Simulation summary

formula, space group, functional, hole mass (along b) [m_e], hole mass (along a) [m_e]
CrNbO4, C2/m, r2SCAN+U, 0.68, 2.4